{"formula": "LuYIn4Ga2", "sg": "Pmm2", "xc": "DFT-r2SCAN", "remark": "doubtful: it includes the strain energy of another functional's geometry", "heat of formation [eV atom⁻¹]": -0.47}
{"formula": "orthorhombic Ta₃TiC₄", "sg": "Cmmm", "xc": "MS2", "heat of formation [eV atom⁻¹]": -0.70}
{"formula": "Co6Ir", "sg": "P-3m1", "xc": "PET-OMat-S (machine-learned potential)", "heat of formation [eV atom⁻¹]": 0.04}
{"formula": "orthorhombic Ba₃ZrTi₂O₉", "sg": "Cmm2", "xc": "rVV10", "heat of formation [eV atom⁻¹]": -3.41}
{"formula": "tetragonal lanthanum oxyiodide", "sg": "P4/nmm", "xc": "MACE-MPA-0+D3(BJ) (machine-learned potential)", "heat of formation [eV atom⁻¹]": -3.13}
{"formula": "monoclinic NbSbO₅", "sg": "Cc", "xc": "DFT-PBE", "heat of formation [eV atom⁻¹]": -1.93}
{"formula": "orthorhombic HfSn₂GeO₈", "sg": "Pmmm", "xc": "DFT-PBEsol", "heat of formation [eV atom⁻¹]": -2.12}
{"formula": "hexagonal magnesium telluride", "sg": "P6₃/mmc", "xc": "DFT (LDA)", "heat of formation [eV atom⁻¹]": -0.78, "experimental value": "MgTe (phase not stated): formation enthalpy = -209.3 kJ/mol (298.15 K)"}
{"formula": "tetragonal CrMnSe₂", "sg": "P4/mmm", "xc": "DFT-PBE", "heat of formation [eV atom⁻¹]": -0.32}
{"formula": "orthorhombic Mg₁₄ZnAl", "sg": "Amm2", "xc": "revTPSS", "remark": "doubtful: it includes the strain energy of another functional's geometry", "heat of formation [eV atom⁻¹]": 0.01}
{"formula": "orthorhombic SnGePb", "sg": "Imm2", "xc": "PET-OMat-S (machine-learned potential)", "heat of formation [eV atom⁻¹]": 0.17}
{"formula": "monoclinic yttrium orthoaluminate", "sg": "C2/m", "xc": "MACE-MPA-0+D3(BJ) (machine-learned potential)", "heat of formation [eV atom⁻¹]": -3.32, "experimental value": "YAlO3 (perovskite, Pnma): formation enthalpy = -3.7589 eV/atom (298 K)"}
{"formula": "AgScF4", "sg": "R-3m", "xc": "DFT-PBE", "heat of formation [eV atom⁻¹]": -2.88}
{"formula": "trigonal In₄Al₂P₃As₃", "sg": "P3m1", "xc": "DFT-PBEsol", "remark": "doubtful: it includes the strain energy of another functional's geometry", "heat of formation [eV atom⁻¹]": -0.26}
{"formula": "hexagonal HfZrRe₂Si₂", "sg": "P6̄2m", "xc": "revTPSS", "remark": "doubtful: it includes the strain energy of another functional's geometry", "heat of formation [eV atom⁻¹]": -0.85}
{"formula": "NiCdIn8", "sg": "C222", "xc": "SevenNet-l3i5 (machine-learned potential)", "heat of formation [eV atom⁻¹]": -0.06}